DFT results

LDA+U predicts that a sheet of chromic chloride has an electron effective mass of 3.35 electron masses. PBE predicts that Hf1 O6 Pb2 Zr1 (No. 25) (under uniaxial strain of +1.6% in the [001] direction) has an electron effective mass of 0.34 electron masses. PBE gives SnSi2O6 (C222) (on the lattice of GeSi2O6) an electron effective mass of 0.64 electron masses. SCAN gives titanium orthosilicate (No. 3) (under uniaxial strain of -3.6% in the [010] direction) an electron effective mass of 1.96 electron masses. PBE predicts that Hf3ZrO8 (Pmm2) (+1.2% biaxial strain in the (100) plane) has an electron effective mass of 1.09 electron masses. PBE predicts that Ge1 O6 Si2 (No. 15) has an electron effective mass of 0.52 electron masses. r2SCAN+rVV10 predicts that Mo3 S6 Se2 W1 (No. 25) has an electron effective mass of 0.57 electron masses. PBE predicts that Ga1 O3 Sc1 (No. 160) has an electron effective mass of 0.28 electron masses.